First-principles data

Within DFT-LDA, CuPt-ordered GaAlAs2 (space group R3m) is found to have a computed smallest direct gap of 0.831 eV.